Computed values

HSE06+D3(BJ) run on S vacancy in the near-interface region of amorphous SiO2 on a single MoS2 layer, z = 1.5 Å into the ML MoS2 from interface 1, site with 3 Mo nearest neighbours (remark: one site in one model; shallow levels aren't counted; a broken-symmetry spin state) finished: energetically favoured charge state with the Fermi level at the valence-band maximum of single-layer MoS2 = 0.00 e, thermodynamically stable charge state q at E_F = E_c of monolayer MoS2 = -1 e